When the (31-1) face of Ta2Th2C3 (C2/m, No. 12) is calculated with PBEsol, the work function Φ is 3.02 eV.

We ran HSE06 with spin-orbit coupling on Y2Bi4O8Te (P4/mmm) and found that its theoretical electronic band gap is 0.46 eV.

When AlIn2RbCs2Se6 (C2, No. 5) is calculated with r²SCAN+rVV10, the cell volume per atom is 32.9 A^3/atom.

When hexagonal Y3Ge5 (P-62c, No. 190) is calculated with r²SCAN, the cell volume per atom is 21.5 A^3/atom.

We ran r²SCAN on the (211) surface of Hf2MnIr (Fm-3m) (no spin) and found that its surface formation energy is 2.83 J/m2.

We ran HSE06 on K2SrO2 (Pbcn) and found that its magnetization M is 0.00 μB/atom.

We ran r²SCAN on the (001) face of AlGaMo (I4_1/amd, No. 141) and found that its surface formation energy is 1.94 J/m2.

We ran r²SCAN on Ta2TiZrBa2K2O12 (R-3m, No. 166) and found that its D_calc is 6.55 g/cm3, its energy above the lowest-energy combination of other phases is 11 meV per atom and its cohesive energy Ec is 6.52 eV per atom.

When MnPb2O4 (P4_2/mbc, No. 135) (compare: mixture) is calculated with RPBE against the same mixture relaxed again, the RPBE energy relative to the mixture of competing phases is 70 meV per atom.

When PdBaTe2 (Cmcm, No. 63) is calculated with HSE06, the theoretical smallest direct gap is 0.47 eV and the theoretical Eg^SOC is 0.29 eV.

We ran r²SCAN on the (111) face of FeBaO3 (I4/mmm, No. 139) and found that its work function Φ is 4.27 eV.

We ran r²SCAN on a neutral Se monovacancy (V_{Se}) in Al4As2Se3 (Imm2, No. 44) (Se-rich) and found that its formation enthalpy is 2.55 eV.